{"compound": "complex of Ti(C2H5)I3 with Zn(C2H5)I formed when TiI4 and Zn(C2H5)2 exchange ligands in the gas phase", "system": "calculated as a singlet", "method": "ωB97X-D3(BJ)", "entropy difference ΔS vs. free reactants (298 K, 1 bar) [J/(mol K)]": -178.1, "d(Ti–C) of the additional bond between the reactants [Å]": 2.48, "Mayer bond order for the additional inter-reactant Ti-C bond": 0.29, "d(Ti–H) of the additional bond between the reactants [Å]": 2.10, "Mayer bond order for the additional inter-reactant Ti-H bond": 0.20, "I···Zn separation in the shorter of the additional bonds joining the reactants [Å]": 2.68}
{"compound": "product complex of the gas-phase silylation Ir(C2H4)2Cp + SiH4 → Ir(C2H4)2(SiH3) + CpH", "system": "calculated as a singlet", "method": "ωB97X-D3(BJ)", "entropy difference ΔS vs. free reactants (298 K, 1 bar) [J/(mol K)]": -167.0, "d(C–Si) of the additional bond between the reactants [Å]": 2.82, "Mayer bond order for the additional inter-reactant C-Si bond": 0.13, "Hirshfeld charge of the first reactant fragment [e]": 0.11}
{"compound": "the product complex of the gas-phase protolysis Cu(iPr-amd) + HCl → CuCl + HiPr-amd", "system": "singlet; HiPr-amd: N,N'-diisopropylacetamidine, iPr-amd: N,N'-diisopropylacetamidinate", "method": "ωB97X-D3(BJ)", "entropy difference ΔS vs. free reactants (298 K, 1 bar) [J/(mol K)]": -147.6, "Hirshfeld charge of the first reactant fragment [e]": 0.36}
{"compound": "an intermediate of the gas-phase addition WO2Cl2 + HCHO → W(HCOO)(OH)Cl2", "system": "singlet, whose only reacting bonds are the old H-C and the new C-O", "method": "ωB97X-D3(BJ)", "entropy difference ΔS vs. free reactants (298 K, 1 bar) [J/(mol K)]": -173.2, "d(W–O) of the additional bond between the reactants [Å]": 1.93, "Mayer bond order for the additional inter-reactant W-O bond": 1.03, "Hirshfeld charge of the first reactant fragment [e]": 0.05}
{"compound": "reactant complex of the gas-phase oxidative addition Mo(CH2CHCH2)Cp(CO) + SiH4 → MoH(CH2CHCH2)(SiH3)Cp(CO)", "system": "calculated as a singlet", "method": "ωB97X-D3(BJ)", "entropy difference ΔS vs. free reactants (298 K, 1 bar) [J/(mol K)]": -111.8, "Hirshfeld charge of the first reactant fragment [e]": 0.01}
{"compound": "the reactant complex of the gas-phase silylation InF3 + Si2H6 → In(SiH3)F2 + SiH3F", "system": "singlet", "method": "ωB97X-D3(BJ)", "entropy difference ΔS vs. free reactants (298 K, 1 bar) [J/(mol K)]": -134.2, "d(In–H) of the additional bond between the reactants [Å]": 2.02, "Mayer bond order for the additional inter-reactant In-H bond": 0.23, "Hirshfeld charge of the first reactant fragment [e]": -0.17}
{"compound": "complex of Ti(C2H5)Br3 with Al(C2H5)2Br formed when TiBr4 and Al(C2H5)3 exchange ligands in the gas phase", "system": "calculated as a singlet", "method": "ωB97X-D3(BJ)", "entropy difference ΔS vs. free reactants (298 K, 1 bar) [J/(mol K)]": -163.8, "d(Br–Al) of the additional bond between the reactants [Å]": 2.43, "Mayer bond order for the additional inter-reactant Br-Al bond": 0.61, "Hirshfeld charge of the first reactant fragment [e]": -0.04}
{"compound": "intermediate species in the vapor-phase ligand exchange of Ga(CH3)3 with Al(C2H5)3 producing Ga(C2H5)(CH3)2 and Al(C2H5)2(CH3)", "system": "S = 0, new bonds formed and old bonds not yet broken", "method": "ωB97X-D3(BJ)", "entropy difference ΔS vs. free reactants (298 K, 1 bar) [J/(mol K)]": -207.7, "d(Ga–Al) of the additional bond between the reactants [Å]": 2.53, "Mayer bond order for the additional inter-reactant Ga-Al bond": 0.23, "Hirshfeld charge of the first reactant fragment [e]": 0.02}
{"compound": "reactant complex of the gas-phase oxidative addition Ru(dmbd)(CO)2 + HCl → RuH(dmbd)Cl(CO)2", "system": "singlet; dmbd: 2,3-dimethylbutadiene", "method": "ωB97X-D3(BJ)", "entropy difference ΔS vs. free reactants (298 K, 1 bar) [J/(mol K)]": -134.0, "Hirshfeld charge of the first reactant fragment [e]": -0.17}
{"compound": "an intermediate of the gas-phase reaction SiCl(CH3)3 + Si(NH2)4 → Si(CH3)3(NHSi(NH2)3) + HCl", "system": "singlet, whose only reacting bonds are the old H-N and the new Si-N; second reactant: a molecular model of an amino group; surface modeled: silicon nitride", "method": "ωB97X-D3(BJ)", "entropy difference ΔS vs. free reactants (298 K, 1 bar) [J/(mol K)]": -160.7, "Hirshfeld charge of the first reactant fragment [e]": -0.26}
{"compound": "the product complex of the gas-phase ligand exchange ZrF4 + AlCl3 → ZrClF3 + AlCl2F", "system": "singlet", "method": "ωB97X-D3(BJ)", "entropy difference ΔS vs. free reactants (298 K, 1 bar) [J/(mol K)]": -148.0, "d(F–Al) of the additional bond between the reactants [Å]": 1.78, "Mayer bond order for the additional inter-reactant F-Al bond": 0.67, "Hirshfeld charge of the first reactant fragment [e]": 0.03}
{"compound": "pre-reactive complex for gas-phase ligand exchange between IrF6 and Al(CH3)3 to form Ir(CH3)F5 and Al(CH3)2F", "system": "2S + 1 = 4", "method": "ωB97X-D3(BJ)", "entropy difference ΔS vs. free reactants (298 K, 1 bar) [J/(mol K)]": -114.8, "Hirshfeld charge of the first reactant fragment [e]": -0.42, "spin density summed over the first reactant's atoms": 2.01}
{"compound": "entrance-channel complex of the protolysis TaF5(g) + CH3CH(CH3)OH(g) → Ta(CH3CH(CH3)O)F4(g) + HF(g)", "system": "calculated as a singlet", "method": "ωB97X-D3(BJ)", "entropy difference ΔS vs. free reactants (298 K, 1 bar) [J/(mol K)]": -159.6, "Hirshfeld charge of the first reactant fragment [e]": -0.30}
{"compound": "the product complex of the gas-phase ligand exchange AlH(CH3)2 + AlH3 → AlH2(CH3) + AlH2(CH3)", "system": "singlet", "method": "ωB97X-D3(BJ)", "entropy difference ΔS vs. free reactants (298 K, 1 bar) [J/(mol K)]": -160.5, "Al···Al separation in the additional bonding interaction between the two reactants [Å]": 2.59, "Al–Al Mayer bond order (additional bond between the reactants)": 0.35, "d(Al–H) of the additional bond between the reactants [Å]": 1.74, "Mayer bond order for the additional inter-reactant Al-H bond": 0.47, "Hirshfeld charge of the first reactant fragment [e]": 0.00}
{"compound": "reactant complex of the gas-phase ligand exchange Ru(C2H5)Cp(CO)2 + AlH3 → RuH(C2H5)(CO)2 + AlH2Cp", "system": "calculated as a singlet", "method": "ωB97X-D3(BJ)", "entropy difference ΔS vs. free reactants (298 K, 1 bar) [J/(mol K)]": -156.0, "d(Ru–Al) of the additional bond between the reactants [Å]": 2.83, "Mayer bond order for the additional inter-reactant Ru-Al bond": 0.27, "Hirshfeld charge of the first reactant fragment [e]": 0.35}
{"compound": "reactant complex of the gas-phase abstraction Ru(cymene)(tmm) + OH → Ru(cyclo[C(C(CH3)2)CHCHC(CH3)CHCH])(tmm) + H2O", "system": "doublet; cymene: p-cymene, tmm: trimethylenemethane", "method": "ωB97X-D3(BJ)", "entropy difference ΔS vs. free reactants (298 K, 1 bar) [J/(mol K)]": -126.5, "d(Ru–O) of the additional bond between the reactants [Å]": 1.93, "Mayer bond order for the additional inter-reactant Ru-O bond": 0.87, "Hirshfeld charge of the first reactant fragment [e]": 0.28, "spin density summed over the first reactant's atoms": 0.91}